Calculated properties

A complex of a missing Zr atom and a substitutional W impurity at the Hf site in HfZrO$_{4}$ in Pc, monoclinic (polar orthorhombic phase, Hf and Zr in alternate (001) planes, charge -1, spin 1/2, about C1 symmetry, nucleus: Zr with 7 O at 2.00 to 2.29 Å, 2.13 Å from the atom with the most spin) was studied in HSE (remark: this charge is never the stable one; the isotropic part is numerically unsure by about 3 MHz; the isotropic part lacks core polarization), where its a$_{iso}$(⁹¹Zr) equals 10.9 MHz.
Within PBEsol on HSE06 geometries, a complex of a substitutional Hf impurity at the Zr site and a substitutional Cl impurity at the O site in m-ZrO$_{2}$ (charge 0, spin 1/2, on the O site with 3 Zr at a mean 2.09 Å, about C1 symmetry, nucleus: Zr with 7 O at 2.03 to 2.32 Å, 4.02 Å from the atom with the most spin) (remark: hardly checked against measurements for such a metal; much of the isotropic part may be the PAW potential's error; the isotropic part is numerically unsure by about 3 MHz; the orbital term is left out, and may be large; the isotropic part lacks core polarization) is found to have an a$_{iso}$(⁹¹Zr) of 6.04 MHz.